crystal	case	functional	remark	Zn 2p chemical shift in binding energy, referenced to the average of all Zn sites in the defect-free film [eV]
InGaZnO$_{4}$ (amorphous, quench rate = 3 K/ps)	Zn atom (neighbours O at 1.90, 1.92, 2.02 and 2.41 Å; nearest metal In at 3.01 Å; 2.5 Å from the defect) at an O vacancy (charge +2; the missing O was bonded to 2 In and 1 Zn; nearest metals In at 2.2 Å, Zn at 2.5 Å, Ga at 2.9 Å, In at 3.4 Å and Zn at 3.5 Å)	r2SCAN ΔSCF	not checked against measurements; a learned potential made the glass; without the cell's charged background, about 0.2 eV higher per unit of positive charge	0.73